Calculated properties

amorphous phase of In-Ga-Zn-O with 2:2:1 cation stoichiometry, O atom (bonded to 2 In and 1 Zn at 1.95 to 2.15 Å), no defects, quench #7 by LAK on r2SCAN geometries (remark: such values missed their lab check; a learned potential made the glass) => ¹⁷O quadrupolar coupling constant C_Q 5.76 MHz
amorphous HfO2 on amorphous SiO2, O atom (bonded to 1 Si at 1.61 Å and 1 Hf at 1.94 Å with an angle of 135°; 2.8 Å from the defect's centre; 0.4 Å into the amorphous SiO2 from the interface) at an O vacancy (charge 0; 0.3 Å into the amorphous HfO2 from the interface) in a stack by HSE06 ΔSCF (remark: atoms' shifts narrowly missed their lab check; one small model of the interface) => EB(O 1s, with defect) − EB(O 1s, same atom without defect) -0.17 eV